| formula | system | functional | remark | result |
|---|---|---|---|---|
| a-SiO$_{2}$ with CH$_{3}$ bonded to surface Si at 4.1 groups/nm² | C atom (in a molecule with no bond to the surface; bonded to 3 H and N; one of 4 alike) of intact adsorbed Hf(NEtMe)4, at a coverage of 0.69/nm² | r²SCAN ΔSCF on r²SCAN+rVV10 geometries | not checked against measurements; one small patch, and a learned potential made the glass | core-level C 1s binding-energy shift (relative to C bonded to 3 H and N in gaseous Hf(NEtMe)4) -0.67 eV; initial-state part of the C 1s shift (relative to C bonded to 3 H and N in gaseous Hf(NEtMe)4) -0.24 eV; final-state (screening) part of the C 1s shift (relative to C bonded to 3 H and N in gaseous Hf(NEtMe)4) -0.43 eV |
| clean amorphous InGaZnO$_{4}$ | C atom (bonded to H, 2 C and Mg; one of 2 alike) of intact adsorbed MgCp2, at a coverage of 0.86/nm² | r²SCAN ΔSCF on r²SCAN+rVV10 geometries | not checked against measurements; one small patch, and a learned potential made the glass; partly dissociated, with a bond stretched by over 18%; at best metastable, as a reacted form is lower | core-level C 1s binding-energy shift (relative to C bonded to H, 2 C and Mg in gaseous MgCp2) -0.40 eV; initial-state part of the C 1s shift (relative to C bonded to H, 2 C and Mg in gaseous MgCp2) 0.84 eV; final-state (screening) part of the C 1s shift (relative to C bonded to H, 2 C and Mg in gaseous MgCp2) -1.24 eV |
| bare, unpassivated (110) RuAl | C atom (bonded to 2 H and 2 C) of intact adsorbed (2,4-dimethylpentadienyl)(ethylcyclopentadienyl)ruthenium, at a coverage of 1.00/nm² | RPBE ΔSCF on r²SCAN+rVV10 geometries | not checked against measurements; partly dissociated, with a bond stretched by over 18% | core-level C 1s binding-energy shift (relative to C bonded to 2 H and 2 C in gaseous Ru(EtCp)(dmpd), after adding the adsorbate-free surface's work function) -1.00 eV |
| (0001)-oriented α-Al$_{2}$O$_{3}$ with its surface hydroxylated to 15.3 bridging OH per nm² | C atom (in C4H10Al; bonded to 2 H, C and Al; one of 2 alike) of the adsorbed product of the step O-H* + AlEt3 → O-AlEt2* + C2H6, at a coverage of 0.73/nm² | HSE06 ΔSCF on r²SCAN+rVV10 geometries | not checked against measurements; the product may have lower forms | core-level C 1s binding-energy shift (relative to C bonded to 2 H, C and Al in gaseous AlEt3) -1.76 eV |